At the r²SCAN level, In2RbCsCl6 in F-43m shows a hole effective mass (harmonic mean over directions) of 0.729 m_0.
According to GGA-PBEsol, CuZn2GaS4 in I-42m (+2% uniaxial strain along [001], other dimensions held) has a hole effective mass (harmonic mean over directions) of 0.393 m_0.
At the mBJ level, TiZrPb2O6 in P4/mmm shows a hole effective mass (harmonic mean over directions) of 0.564 m_0.
At the GFN1-xTB (tight binding) level, AlB5P6 in Cm shows a hole effective mass (harmonic mean over directions) of 0.237 m_0.
At the GGA-PBEsol level, BaCaTi2O6 in P4/mmm (-1% uniaxial strain along [001]) (remark: doubtful) shows a hole effective mass (harmonic mean over directions) of 1.136 m_0.
As measured, unstrained Se (trigonal, P3121) has a hole mass of 1.4 m_e (density-of-states). At the PBE+D3(BJ) level, trigonal Se in P3221 (+1% uniaxial strain along [0001]) shows a hole effective mass (harmonic mean over directions) of 0.212 m_0, a strain energy per atom of 0.525 meV per atom and a tension-positive uniaxial stress of 0.673 GPa.
According to GGA-PBEsol, CdZnTe2 in P3m1 has a hole effective mass (harmonic mean over directions) of 0.180 m_0.
At the rev-vdW-DF2 level, MgGeO2 in P4mm (at 1.5 GPa) (remark: doubtful) shows a hole effective mass (harmonic mean over directions) of 1.814 m_0.
At the GGA-PBEsol level, ordered ZnS0.75Se0.25 in P3m1 (-1% uniaxial strain along [11-20]) shows a hole effective mass (harmonic mean over directions) of 0.364 m_0, a strain energy per atom of 0.625 meV per atom and a tension-positive uniaxial stress of -0.907 GPa.
At the r²SCAN level, Cd6SeS2Te3 in P31m shows a hole effective mass (harmonic mean over directions) of 0.251 m_0.
At the PBE+D3 level, Al3GaIn2N6 in Cm (remark: doubtful) shows a hole effective mass (harmonic mean over directions) of 1.125 m_0.
At the GGA-PBEsol level, Cd3Pb2S4Se in Imm2 (+0.75% biaxial strain in the (001) plane) shows a hole effective mass (harmonic mean over directions) of 0.929 m_0, a strain energy per atom of 0.222 meV per atom and a mean biaxial stress (tension positive) of 0.217 GPa.
According to GGA-PBE, Sn2ScKO6 in Pmm2 (remark: doubtful) has a hole effective mass (harmonic mean over directions) of 3.106 m_0.
According to r²SCAN+rVV10, Sc2GeSiO7 in Cm (remark: doubtful) has a hole effective mass (harmonic mean over directions) of 2.974 m_0.
According to revPBE, ordered Ga1.5Al0.5O3 in Cm has a hole effective mass (harmonic mean over directions) of 3.265 m_0.
According to SCAN, In2GeSiO7 in Cm (+1.5% biaxial strain in the (001) plane) (remark: doubtful) has a hole effective mass (harmonic mean over directions) of 1.762 m_0.
According to GGA-PBEsol, ordered Mg0.5Zn0.5O in R3m (+2.4% biaxial strain in the (0001) plane) (remark: doubtful) has a hole effective mass (harmonic mean over directions) of 0.662 m_0.
At the PBE+D3 level, thortveitite-type In2Ge2O7 in C2/m (+3.6% biaxial strain in the (010) plane) (remark: doubtful) shows a hole effective mass (harmonic mean over directions) of 0.940 m_0.
According to revPBE, Al2LuLaO6 in P-3m1 has a hole effective mass (harmonic mean over directions) of 1.886 m_0.
According to GGA-PBEsol, Ba2GaTaO6 in Fm-3m (remark: doubtful) has a hole effective mass (harmonic mean over directions) of 1.258 m_0.
Experiment gives unstrained SiC (6H, P63mc) a hole mass of 1 m_e. At the r²SCAN level, SiC in P3m1 (-3% biaxial strain in the (10-10) plane) shows a hole effective mass (harmonic mean over directions) of 0.542 m_0.
At the rev-vdW-DF2 level, GeBi4Te7 in P-3m1 shows a hole effective mass (harmonic mean over directions) of 0.086 m_0.
At the DFT-LDA level, AlGa2InP4 in Pm (-1% uniaxial strain along [001]) shows a hole effective mass (harmonic mean over directions) of 0.243 m_0.
At the DFT-LDA level, HfSiO4 in P-421m (at 2.5 GPa) shows a hole effective mass (harmonic mean over directions) of 2.110 m_0.
At the GGA-PBE level, AlInSc2N4 in C2/m (+1.5% shear strain between [100] and [010]) shows a hole effective mass (harmonic mean over directions) of 0.804 m_0, a strain energy per atom of 0.626 meV per atom and a shear stress σs of 1.196 GPa.
According to GGA-PBEsol, SnTiPb2O6 in Pmm2 (+0.75% biaxial strain in the (001) plane) has a hole effective mass (harmonic mean over directions) of 0.582 m_0, a strain energy per atom of 0.990 meV per atom and a mean biaxial stress (tension positive) of 1.800 GPa.
At the r²SCAN level, Ti2Sc2O7 in C2/m (+1.5% uniaxial strain along [100], other dimensions held) (remark: doubtful) shows a hole effective mass (harmonic mean over directions) of 1.440 m_0.
According to GGA-PBE, GeSiO4 in C2 (+2.4% uniaxial strain along [100]) (remark: doubtful) has a hole effective mass (harmonic mean over directions) of 2.012 m_0.
At the PBE+D3(BJ) level, AgLiF2 in R-3m (-3% uniaxial strain along [1-100], other dimensions held) (remark: doubtful) shows a hole effective mass (harmonic mean over directions) of 1.099 m_0.
According to optB86b-vdW, ScSi2TaO8 in I-4m2 (+2% uniaxial strain along [001]) has a hole effective mass (harmonic mean over directions) of 2.381 m_0.
At the DFT-LDA level, ScInTiSiO7 in P1 shows a hole effective mass (harmonic mean over directions) of 1.628 m_0.
According to rev-vdW-DF2, a two-dimensional crystal of GaSe (remark: doubtful) has a hole effective mass (harmonic mean over directions) of 3.032 m_0.